First-principles data

Within r2SCAN, O trapped at a vacancy in osmium (P6_3/mmc, #194) (O in 3-fold Os coordination) is found to have a closest O-Os contact of 2.00 Å and an O offset from the closest perfect-lattice Os position (a vacancy) of 1.01 Å.